AgInSiSe4 (space group I-4, tetragonal)
functional: r2SCAN+rVV10
r.m.s. amplitude of thermal vibration of Se along the c-axis at T = 298 K: 0.117 Å
rms thermal displacement of Se atoms normal to the c axis at 298 K: 0.111 Å

Bi2Se3 (space group P-3m1, trigonal)
functional: r2SCAN+rVV10
r.m.s. amplitude of thermal vibration of Bi along the c-axis at T = 298 K: 0.129 Å
rms thermal displacement of Bi atoms normal to the c axis at 298 K: 0.102 Å
r.m.s. amplitude of thermal vibration of Se along the c-axis at T = 298 K: 0.114 Å
rms thermal displacement of Se atoms normal to the c axis at 298 K: 0.101 Å

Cu3(AsO4)2 (space group P-1, triclinic)
functional: r²SCAN
rms displacement of Cu along the a axis at 298 K: 0.096 Å
square root of the b-axis mean-square displacement of Cu at 298 K: 0.112 Å
r.m.s. amplitude of thermal vibration of Cu along the c-axis at T = 298 K: 0.083 Å
rms displacement of As along the a axis at 298 K: 0.071 Å
square root of the b-axis mean-square displacement of As at 298 K: 0.081 Å
r.m.s. amplitude of thermal vibration of As along the c-axis at T = 298 K: 0.072 Å

CaSeO3 (space group P21/c, monoclinic)
functional: r²SCAN
rms displacement of Ca along the a axis at 298 K: 0.098 Å
square root of the b-axis mean-square displacement of Ca at 298 K: 0.083 Å
r.m.s. amplitude of thermal vibration of Ca along the c-axis at T = 298 K: 0.094 Å
rms displacement of Se along the a axis at 298 K: 0.083 Å
square root of the b-axis mean-square displacement of Se at 298 K: 0.075 Å
r.m.s. amplitude of thermal vibration of Se along the c-axis at T = 298 K: 0.080 Å

α-B2O3
functional: r²SCAN
r.m.s. amplitude of thermal vibration of B along the c-axis at T = 298 K: 0.088 Å
rms thermal displacement of B atoms normal to the c axis at 298 K: 0.077 Å
r.m.s. amplitude of thermal vibration of O along the c-axis at T = 298 K: 0.099 Å
rms thermal displacement of O atoms normal to the c axis at 298 K: 0.085 Å

Ca2MgF6 (space group P42/mnm, tetragonal)
functional: r²SCAN
r.m.s. amplitude of thermal vibration of Ca along the c-axis at T = 298 K: 0.082 Å
rms thermal displacement of Ca atoms normal to the c axis at 298 K: 0.109 Å
r.m.s. amplitude of thermal vibration of Mg along the c-axis at T = 298 K: 0.080 Å
rms thermal displacement of Mg atoms normal to the c axis at 298 K: 0.092 Å
r.m.s. amplitude of thermal vibration of F along the c-axis at T = 298 K: 0.107 Å
rms thermal displacement of F atoms normal to the c axis at 298 K: 0.130 Å

BaAl2Se2S2 (space group Cccm, orthorhombic)
functional: r2SCAN+rVV10
rms displacement of Ba along the a axis at 298 K: 0.137 Å
square root of the b-axis mean-square displacement of Ba at 298 K: 0.102 Å
r.m.s. amplitude of thermal vibration of Ba along the c-axis at T = 298 K: 0.110 Å
rms displacement of Al along the a axis at 298 K: 0.085 Å
square root of the b-axis mean-square displacement of Al at 298 K: 0.113 Å
r.m.s. amplitude of thermal vibration of Al along the c-axis at T = 298 K: 0.113 Å

CoZrBr6 (space group C2/c, monoclinic)
functional: r2SCAN+U+rVV10
rms displacement of Br along the a axis at 298 K: 0.146 Å
square root of the b-axis mean-square displacement of Br at 298 K: 0.144 Å
r.m.s. amplitude of thermal vibration of Br along the c-axis at T = 298 K: 0.151 Å

CaY2Te2Se2 (space group P2/m)
functional: r2SCAN+rVV10
rms displacement of Te along the a axis at 298 K: 0.101 Å
square root of the b-axis mean-square displacement of Te at 298 K: 0.090 Å
r.m.s. amplitude of thermal vibration of Te along the c-axis at T = 298 K: 0.101 Å
rms displacement of Se along the a axis at 298 K: 0.093 Å
square root of the b-axis mean-square displacement of Se at 298 K: 0.101 Å
r.m.s. amplitude of thermal vibration of Se along the c-axis at T = 298 K: 0.097 Å

MnSeO4 (space group Pnma, orthorhombic)
functional: r2SCAN+U
rms displacement of O along the a axis at 298 K: 0.112 Å
square root of the b-axis mean-square displacement of O at 298 K: 0.108 Å
r.m.s. amplitude of thermal vibration of O along the c-axis at T = 298 K: 0.115 Å

Ca3Ni3PdO8 (space group R-3m, rhombohedral)
functional: r2SCAN+U
r.m.s. amplitude of thermal vibration of Ca along the c-axis at T = 298 K: 0.070 Å
rms thermal displacement of Ca atoms normal to the c axis at 298 K: 0.075 Å
r.m.s. amplitude of thermal vibration of Ni along the c-axis at T = 298 K: 0.070 Å
rms thermal displacement of Ni atoms normal to the c axis at 298 K: 0.066 Å
r.m.s. amplitude of thermal vibration of Pd along the c-axis at T = 298 K: 0.055 Å
rms thermal displacement of Pd atoms normal to the c axis at 298 K: 0.052 Å

MgCd2S3 (space group Imm2, orthorhombic)
functional: r²SCAN
rms displacement of Mg along the a axis at 298 K: 0.116 Å
square root of the b-axis mean-square displacement of Mg at 298 K: 0.116 Å
r.m.s. amplitude of thermal vibration of Mg along the c-axis at T = 298 K: 0.118 Å
rms displacement of Cd along the a axis at 298 K: 0.126 Å
square root of the b-axis mean-square displacement of Cd at 298 K: 0.128 Å
r.m.s. amplitude of thermal vibration of Cd along the c-axis at T = 298 K: 0.128 Å